First-principles data

compound	system	method	remark	adsorption energy before reaction (negative if bound) [eV]	reaction energy (from the separated reactants to the product) [eV]
Ge(111), with one H on each top Ge atom	etch step (*Ge)3Ge(CH3) + HCl(g) → (*Ge)2GeCl(CH3) + *GeH (HCl breaking the Ge-Ge back bond), 1.25 nm² cell	rev-vdW-DF2//r2SCAN+rVV10	not checked against measurements	-0.16	0.48